compound  space group  method  remark  result
InP/HgCdS (Hg content 6.25%) interface on a (110) InP substrate  -  HSE06 + spin-orbit coupling  -  valence band offset (InP relative to Hg0.0625Cd0.9375S) 0.832 eV; computed energy gap of InP 1.38 eV; computed energy gap of Hg0.0625Cd0.9375S 1.96 eV
SnSb2Te4/MoTe2 heterobilayer  -  HSE06 with r²SCAN's spin-orbit shift  -  computed energy gap of MoTe2 1.37 eV; computed energy gap of SnSb2Te4 0.585 eV
P-43m Cu3VS4(110) on P3221 SiO2(10-10)  -  r²SCAN+rVV10 with HSE06 band edges  -  valence band offset (Cu3VS4 relative to SiO2) 2.94 eV; conduction band offset (Cu3VS4 relative to SiO2) -2.93 eV
NiAl (110) (Pm-3m)/La2O3 (0001) (P-3m1) stack, fit 4  -  r²SCAN+rVV10  this method failed a lab check: work of separation  work of separation 1.10 J m⁻²
R-3m Sb2Te3(0001) on Pbcn AlTaO4(010)  -  r²SCAN+rVV10  -  work of separation 0.329 J m⁻²; smallest cross-interface atomic separation 3.06 Å; interface dipole potential -0.310 eV
RbNdS2 (10-14) (R-3m)/GeTe (11-20) (R3m) heterojunction  -  r²SCAN+rVV10 with HSE06 band edges  4f levels left out  valence band offset (RbNdS2 relative to GeTe) -1.63 eV; conduction band offset (RbNdS2 relative to GeTe) 0.736 eV
Pt (100) (Fm-3m)/CaS (100) (Fm-3m) stack  -  r²SCAN+rVV10  -  smallest cross-interface atomic separation 2.38 Å; interface dipole potential 2.45 eV
CaTe (100) (Fm-3m)/SiO2 (10-11) (P3221) stack, fit 2  -  r²SCAN+rVV10  -  smallest cross-interface atomic separation 2.08 Å
TiN (100) (Fm-3m)/TlInSe2 (211) (I4/mcm) stack  -  r²SCAN+rVV10  -  smallest cross-interface atomic separation 2.32 Å; interface dipole potential -1.03 eV
MnS (100) (Fm-3m)/HfZrO4 (001) (P-1) [baddeleyite (001)] heterojunction  -  r²SCAN+rVV10 with HSE06 band edges  -  valence band offset (MnS relative to HfZrO4) 2.78 eV; conduction band offset (MnS relative to HfZrO4) 0.230 eV
Pna21 ZnSiN2(010) on P3221 SiO2(10-10)  -  r²SCAN+rVV10  -  smallest cross-interface atomic separation 1.66 Å
Bi2Ru2O7 (111) (Fd-3m)/Cu (111) (Fm-3m) stack  -  r²SCAN+rVV10  -  work of separation 1.88 J m⁻²; smallest cross-interface atomic separation 2.00 Å; work function of Bi2Ru2O7 minus that of Cu 0.561 eV
Ir3Ca/Al2O3 interface  -  DFT (r2SCAN)  a learned potential made the glass  work function of the separated electrode 2.51 eV; unrelaxed W_sep 1.92 J m⁻²
P63/mmc Pt2B(10-10) on P4/nmm AgLaOS(001)  -  r²SCAN+rVV10 with HSE06 band edges  this method failed a lab check: a barrier's change between two metals on one substrate  Ec − EF at the interface 1.72 eV; EF − Ev at the interface 0.670 eV
La2ZnO4  Pnma, orthorhombic  DFT (r2SCAN)  -  minimum matching area on Si(111) within 2% lattice mismatch 128 Å²; ε_misfit on Si(111) (best simple lattice match) 14.1 %
AlInAs2 (112) (P-4m2) [zincblende (110)]/InSb (110) (F-43m) heterojunction  -  r²SCAN+rVV10 with HSE06 band edges  -  valence band offset (AlInAs2 relative to InSb) -0.398 eV
Y2Mo3Si4  P21/c, monoclinic  DFT (r2SCAN)  -  magnetic moment 0.00 μB per atom
Li (100) (Im-3m)/Zr3Ge (100) (P42/n) stack  -  r²SCAN+rVV10  -  work of separation 1.79 J m⁻²; smallest cross-interface atomic separation 2.51 Å; work function of Li minus that of Zr3Ge -0.773 eV
Pnma SrZrO3(010) on Ima2 Sr2In2O5(100)  -  r²SCAN+rVV10  -  smallest cross-interface atomic separation 2.04 Å
Cmcm CaAg(111) on Im-3m Fe(110)  -  r²SCAN+rVV10  -  work of separation 2.51 J m⁻²; smallest cross-interface atomic separation 2.62 Å; work function of CaAg minus that of Fe -1.81 eV
MgO (100) (Fm-3m)/SrTiO3 (100) (Pm-3m) stack  -  r²SCAN+rVV10  -  work of separation 1.06 J m⁻²; smallest cross-interface atomic separation 2.06 Å; interface dipole potential -1.02 eV
Ge (110) (Fd-3m)/InSb (110) (F-43m) stack  -  r²SCAN+rVV10  -  work of separation 1.17 J m⁻²; smallest cross-interface atomic separation 2.59 Å; interface dipole potential 0.568 eV
MnGa (001) (P4/mmm)/NaMgAs (001) (P4/nmm) stack  -  r²SCAN+rVV10  this method failed a lab check: work of separation  work of separation 0.556 J m⁻²
SiO1.71N0.19 on top of 4H-SiC  -  dielectric-dependent PBE0  a learned potential made the glass  computed gate dielectric bandgap 8.55 eV